| crystal | system | theory | remark | initial-state ΔBE(Zn 1s) vs. the Zn mean in the defect-free film [eV] | Zn 1s BE shift (initial state only, same atom, defective minus pristine) [eV] |
|---|---|---|---|---|---|
| amorphous indium zinc oxide with an atomic In:Zn ratio of 1:5 | Zn atom (bonded to 3 O and 1 H; to 4 O without the defect; 1.97 Å from the defect) at an O vacancy holding one H (charge +1; as H on metal; the missing O was bonded to 4 Zn; nearest metals Zn at 1.9 Å, Zn at 2.0 Å, Zn at 2.0 Å, Zn at 2.6 Å and In at 3.0 Å) | r2SCAN meta-GGA | not checked against measurements; a learned potential made the glass; without the cell's charged background, about 0.2 eV higher per unit of positive charge; with the core hole its sign may differ | 0.65 | 0.75 |
| am-InGaZnO$_{4}$ | Zn atom (with a share of the trapped electrons; neighbours O at 1.97 and 2.03 Å; nearest metal Zn at 2.47 Å; 1.23 Å from the defect) at an O vacancy with one H 2.7 Å away (charge -1; as H on metal; the missing O was bonded to 1 In and 2 Zn; the metals nearest to the vacant site are Zn at 1.2 Å, Zn at 1.8 Å, In at 2.3 Å, Ga at 2.9 Å and Ga at 2.9 Å) | r2SCAN meta-GGA | not checked against measurements; a learned potential made the glass; metals trap two of the electrons, and in HSE06 such forms are almost never as stable as charge +1; without the cell's charged background, about 0.2 eV higher per unit of positive charge; with the core hole its sign may differ | 1.17 | 1.20 |
| non-crystalline In–Ga–Zn oxide with [In]:[Ga]:[Zn] = 10:1:1 | Zn atom (bonded to 4 O; 2.74 Å from the defect) at an O vacancy holding one H (charge -1; as H on metal; the missing O was bonded to 4 In; nearest metals In at 1.7 Å, In at 1.9 Å, In at 2.6 Å, In at 2.6 Å and In at 4.0 Å) | r2SCAN meta-GGA | not checked against measurements; a learned potential made the glass; it may ionize in a larger cell; metals trap two of the electrons, and in HSE06 such forms are almost never as stable as charge +1; without the cell's charged background, about 0.2 eV higher per unit of positive charge; with the core hole its sign may differ | 0.32 | -0.08 |
| amorphous gallium zinc oxide with an atomic Ga:Zn ratio of 1:2 | Zn atom (bonded to 4 O; 2.42 Å from the defect) at interstitial H (charge +1; as a hydroxyl; nearest metals Ga at 2.4 Å, Zn at 2.4 Å, Zn at 2.5 Å, Zn at 2.9 Å and Zn at 3.0 Å) | r2SCAN meta-GGA | not checked against measurements; a learned potential made the glass; includes a lasting rearrangement of the glass; without the cell's charged background, about 0.2 eV higher per unit of positive charge; with the core hole its sign may differ | -0.05 | -0.18 |
| amorphous In-Ga-Zn oxide (In:Ga:Zn = 1:1:4) | Zn atom (bonded to 4 O; 2.29 Å from the defect) at an O vacancy (charge +2; the missing O was bonded to 1 Ga and 3 Zn; nearest metals Ga at 1.8 Å, Zn at 2.0 Å, Zn at 2.3 Å, Zn at 2.5 Å and Ga at 2.9 Å) | r2SCAN meta-GGA | not checked against measurements; a learned potential made the glass; without the cell's charged background, about 0.2 eV higher per unit of positive charge; with the core hole its sign may differ | 0.39 | 0.35 |
| amorphous Ga-Zn oxide (Ga:Zn = 1:1) | Zn atom (bonded to 4 O; 3.77 Å from the defect) at an O vacancy holding two H (charge +2; as one H on metal and a hydroxyl; the missing O was bonded to 1 Ga and 2 Zn; nearest metals Ga at 1.7 Å, Zn at 2.1 Å, Zn at 2.1 Å, Zn at 2.9 Å and Zn at 3.8 Å) | r2SCAN meta-GGA | not checked against measurements; a learned potential made the glass; without the cell's charged background, about 0.2 eV higher per unit of positive charge; with the core hole its sign may differ | -0.10 | 0.08 |
| amorphous Ga-Zn oxide (Ga:Zn = 1:5) | Zn atom (bonded to 4 O; 3.53 Å from the defect) at an O vacancy (charge 0; the missing O was bonded to 1 Ga and 2 Zn; nearest metals Ga at 1.5 Å, Zn at 1.5 Å, Zn at 1.8 Å, Ga at 3.1 Å and Zn at 3.2 Å) | r2SCAN meta-GGA | not checked against measurements; a learned potential made the glass; with the core hole its sign may differ | -0.01 | -0.09 |
| non-crystalline In–Ga–Zn oxide with [In]:[Ga]:[Zn] = 2:3:1 | Zn atom (bonded to 4 O; 2.94 Å from the defect) at an O vacancy (charge 0; the missing O was bonded to 1 In and 2 Ga; nearest metals Ga at 1.6 Å, In at 1.7 Å, Ga at 2.2 Å, Zn at 2.9 Å and In at 3.1 Å) | r2SCAN meta-GGA | not checked against measurements; a learned potential made the glass; with the core hole its sign may differ | 0.42 | 0.12 |
| non-crystalline In–Ga–Zn oxide with [In]:[Ga]:[Zn] = 3:2:1 | Zn atom (bonded to 5 O; 3.50 Å from the defect) at interstitial H (charge -1; as H on metal; nearest metals Ga at 1.7 Å, Zn at 1.7 Å, Ga at 2.4 Å, In at 2.9 Å and In at 2.9 Å) | r2SCAN meta-GGA | not checked against measurements; a learned potential made the glass; usually not the lowest form at this charge; without the cell's charged background, about 0.2 eV higher per unit of positive charge; with the core hole its sign may differ | 0.03 | 0.08 |
| non-crystalline In–Ga–Zn oxide with [In]:[Ga]:[Zn] = 2:1:3 | Zn atom (bonded to 4 O; 2.48 Å from the defect) at interstitial H (charge -1; as H on metal; nearest metals Zn at 1.6 Å, Zn at 1.7 Å, Ga at 2.5 Å, Zn at 2.5 Å and Ga at 3.0 Å) | r2SCAN meta-GGA | not checked against measurements; a learned potential made the glass; usually not the lowest form at this charge; without the cell's charged background, about 0.2 eV higher per unit of positive charge; with the core hole its sign may differ | -0.16 | 0.07 |
| amorphous indium zinc oxide with an atomic In:Zn ratio of 1:3 | Zn atom (bonded to 4 O; 3.82 Å from the defect) at an O vacancy (charge 0; the missing O was bonded to 2 In and 2 Zn; nearest metals In at 1.5 Å, In at 2.0 Å, Zn at 2.5 Å, Zn at 2.9 Å and Zn at 3.0 Å) | r2SCAN meta-GGA | not checked against measurements; a learned potential made the glass; includes a lasting rearrangement of the glass; with the core hole its sign may differ | -0.05 | 0.12 |
| non-crystalline In–Ga–Zn oxide with [In]:[Ga]:[Zn] = 3:1:2 | Zn atom (bonded to 4 O; 3.18 Å from the defect) at an O vacancy holding one H (charge -1; as H on metal; the missing O was bonded to 3 In and 1 Ga; nearest metals In at 2.0 Å, Ga at 2.1 Å, In at 2.2 Å, In at 2.2 Å and Zn at 3.3 Å) | r2SCAN meta-GGA | not checked against measurements; a learned potential made the glass; it may ionize in a larger cell; metals trap two of the electrons, and in HSE06 such forms are almost never as stable as charge +1; without the cell's charged background, about 0.2 eV higher per unit of positive charge; with the core hole its sign may differ | 0.29 | -0.13 |
| amorphous In-Ga-Zn oxide (In:Ga:Zn = 2:1:2) | Zn atom (bonded to 5 O; 3.69 Å from the defect) at an O vacancy (charge 0; the missing O was bonded to 1 Ga and 3 Zn; nearest metals Zn at 1.2 Å, Ga at 1.9 Å, Zn at 2.3 Å, Zn at 2.6 Å and Zn at 3.6 Å) | r2SCAN meta-GGA | not checked against measurements; a learned potential made the glass; with the core hole its sign may differ | -0.54 | -0.04 |
| amorphous gallium zinc oxide with an atomic Ga:Zn ratio of 2:1 | Zn atom (bonded to 4 O; 3.30 Å from the defect) at an O vacancy (charge +2; the missing O was bonded to 3 Ga; nearest metals Ga at 2.5 Å, Ga at 3.3 Å, Zn at 3.3 Å, Zn at 3.4 Å and Ga at 3.5 Å) | r2SCAN meta-GGA | not checked against measurements; a learned potential made the glass; includes a lasting rearrangement of the glass; without the cell's charged background, about 0.2 eV higher per unit of positive charge; with the core hole its sign may differ | -0.30 | -0.06 |
| non-crystalline In–Ga–Zn oxide with [In]:[Ga]:[Zn] = 1:3:6 | Zn atom (bonded to 4 O; 3.18 Å from the defect) at interstitial H (charge -1; as a hydroxyl; nearest metals Zn at 2.5 Å, Ga at 2.5 Å, Zn at 2.5 Å, Ga at 2.7 Å and Zn at 3.0 Å) | r2SCAN meta-GGA | not checked against measurements; a learned potential made the glass; metals trap two of the electrons, and in HSE06 such forms are almost never as stable as charge +1; includes a lasting rearrangement of the glass; without the cell's charged background, about 0.2 eV higher per unit of positive charge; with the core hole its sign may differ | 0.18 | 0.04 |
| non-crystalline In–Ga–Zn oxide with [In]:[Ga]:[Zn] = 1:4:1 | Zn atom (bonded to 5 O; 3.54 Å from the defect) at interstitial H (charge +1; as a hydroxyl; nearest metals Ga at 2.3 Å, Zn at 2.3 Å, Ga at 2.4 Å, Ga at 2.5 Å and In at 2.8 Å) | r2SCAN meta-GGA | not checked against measurements; a learned potential made the glass; without the cell's charged background, about 0.2 eV higher per unit of positive charge; with the core hole its sign may differ | 0.14 | 0.12 |
| non-crystalline In–Ga–Zn oxide with [In]:[Ga]:[Zn] = 5:1:6 | Zn atom (bonded to 4 O; to 5 O without the defect; 3.89 Å from the defect) at interstitial H (charge -1; as a hydroxyl; nearest metals In at 2.6 Å, In at 2.6 Å, In at 2.6 Å, Ga at 2.7 Å and Zn at 2.9 Å) | r2SCAN meta-GGA | not checked against measurements; a learned potential made the glass; it may ionize in a larger cell; metals trap two of the electrons, and in HSE06 such forms are almost never as stable as charge +1; includes a lasting rearrangement of the glass; without the cell's charged background, about 0.2 eV higher per unit of positive charge; with the core hole its sign may differ | 0.19 | 0.21 |
| amorphous In-Ga-Zn oxide (In:Ga:Zn = 1:1:2) | Zn atom (neighbours O at 1.94, 1.97 and 2.06 Å; H at 1.85 Å; nearest metal In at 2.97 Å; 1.85 Å from the defect) at an O vacancy holding one H (charge -1; as H on metal; the missing O was bonded to 2 In and 2 Zn; nearest metals Zn at 1.7 Å, Zn at 2.0 Å, In at 2.1 Å, In at 2.1 Å and In at 3.1 Å) | r2SCAN meta-GGA | not checked against measurements; a learned potential made the glass; it may ionize in a larger cell; metals trap two of the electrons, and in HSE06 such forms are almost never as stable as charge +1; without the cell's charged background, about 0.2 eV higher per unit of positive charge; with the core hole its sign may differ | 0.91 | 0.28 |
| non-crystalline In–Ga–Zn oxide with [In]:[Ga]:[Zn] = 3:1:1 | Zn atom (bonded to 4 O; 2.98 Å from the defect) at an O vacancy with one H 3.6 Å away (charge -1; as H on metal; the missing O was bonded to 2 In and 1 Zn; the metals nearest to the vacant site are In at 1.6 Å, In at 2.1 Å, In at 2.2 Å, Zn at 2.6 Å and Zn at 3.1 Å) | r2SCAN meta-GGA | not checked against measurements; a learned potential made the glass; it may ionize in a larger cell; metals trap two of the electrons, and in HSE06 such forms are almost never as stable as charge +1; without the cell's charged background, about 0.2 eV higher per unit of positive charge; with the core hole its sign may differ | -0.12 | 0.05 |
| non-crystalline In–Ga–Zn oxide with [In]:[Ga]:[Zn] = 1:3:2 | Zn atom (bonded to 4 O; 3.81 Å from the defect) (the higher in shift of 2 such) at an O vacancy (charge 0; the missing O was bonded to 2 Ga and 1 Zn; nearest metals Ga at 1.5 Å, Ga at 1.6 Å, Zn at 1.9 Å, Ga at 3.5 Å and Zn at 3.5 Å) | r2SCAN meta-GGA | not checked against measurements; a learned potential made the glass; with the core hole its sign may differ | 0.18 | 0.09 |
| amorphous indium zinc oxide with an atomic In:Zn ratio of 2:1 | Zn atom (bonded to 4 O; 3.17 Å from the defect) at an O vacancy holding two H (charge +2; as one H on metal and a hydroxyl; the missing O was bonded to 4 In; nearest metals In at 2.1 Å, In at 2.3 Å, In at 2.3 Å, In at 2.7 Å and Zn at 3.7 Å) | r2SCAN meta-GGA | not checked against measurements; a learned potential made the glass; without the cell's charged background, about 0.2 eV higher per unit of positive charge; with the core hole its sign may differ | 0.63 | 0.33 |
| amorphous indium zinc oxide with an atomic In:Zn ratio of 1:2 | Zn atom (neighbours O at 1.83, 1.83 and 2.00 Å; nearest metal Zn at 2.98 Å; 2.14 Å from the defect) at an O vacancy (charge +2; the missing O was bonded to 1 In and 3 Zn; nearest metals Zn at 2.1 Å, Zn at 2.3 Å, In at 2.6 Å, Zn at 2.9 Å and Zn at 2.9 Å) | r2SCAN meta-GGA | not checked against measurements; a learned potential made the glass; without the cell's charged background, about 0.2 eV higher per unit of positive charge; with the core hole its sign may differ | 1.07 | 0.98 |
| amorphous indium zinc oxide with an atomic In:Zn ratio of 1:1 | Zn atom (bonded to 4 O; 3.72 Å from the defect) at an O vacancy (charge +2; the missing O was bonded to 4 In; nearest metals In at 1.7 Å, In at 2.5 Å, In at 2.7 Å, In at 2.7 Å and Zn at 3.5 Å) | r2SCAN meta-GGA | not checked against measurements; a learned potential made the glass; the structure isn't a minimum in HSE06; without the cell's charged background, about 0.2 eV higher per unit of positive charge; with the core hole its sign may differ | 0.03 | -0.04 |
| amorphous In-Ga-Zn oxide (In:Ga:Zn = 2:1:1) | Zn atom (bonded to 4 O; to 5 O without the defect; 1.88 Å from the defect) at an O vacancy (charge +2; the missing O was bonded to 2 Ga and 1 Zn; nearest metals Ga at 1.8 Å, Zn at 1.9 Å, Ga at 2.7 Å, Ga at 2.7 Å and Ga at 3.4 Å) | r2SCAN meta-GGA | not checked against measurements; a learned potential made the glass; without the cell's charged background, about 0.2 eV higher per unit of positive charge; with the core hole its sign may differ | 0.50 | 0.22 |